First-principles data

Within PBEsol on HSE06 geometries, a N antisite on the Si site (N_Si) in β-Si3N4 (space group P6_3/m) (charge 0, spin 1/2, about C1 symmetry, nucleus: Si with 4 N at 1.71 to 1.83 Å, 3.0 Å from the atom with the most spin) (remark: the isotropic part lacks core polarization) is found to have an isotropic ²⁹Si hyperfine coupling a of -16.3 MHz and an axial ²⁹Si hyperfine coupling b (A∥ = a + 2b) of -1.62 MHz.
Within r2SCAN on HSE06 geometries, Ga on Si's site next to interstitial C in diamond cubic Si (space group Fd-3m) (charge 0, spin 1/2, about C2v symmetry, nucleus: Si with 1 C at 1.82 Å and 3 Si at 2.33 to 2.46 Å, 1.82 Å from the atom with the most spin, mean of 2 alike) (remark: the isotropic part lacks core polarization) is found to have an isotropic ²⁹Si hyperfine coupling a of 32.6 MHz and an axial ²⁹Si hyperfine coupling b (A∥ = a + 2b) of -0.82 MHz.
Within DFT-HSE06, C on Si's site next to F on O's site in alpha-quartz SiO2 (space group P3221) (charge 0, spin 1/2, about C1 symmetry, nucleus: Si with 4 O at 1.61 to 1.64 Å, 2.66 Å from the atom with the most spin) (remark: the isotropic part lacks core polarization) is found to have an isotropic ²⁹Si hyperfine coupling a of -6.28 MHz and an axial ²⁹Si hyperfine coupling b (A∥ = a + 2b) of -1.56 MHz.
A F–F defect pair (F_i–F_C) in 4H-SiC (4H polytype, charge +1, spin 1/2, on the quasi-cubic site of C, about C1 symmetry, nucleus: Si with 1 F at 1.76 Å and 3 C at 1.83 to 1.85 Å, 3.64 Å from the atom with the most spin) was studied in r2SCAN on HSE06 geometries (remark: probably depends on the cell's size; the isotropic part lacks core polarization), where its isotropic ²⁹Si hyperfine coupling a equals -36.8 MHz and its axial ²⁹Si hyperfine coupling b (A∥ = a + 2b) equals -12.7 MHz.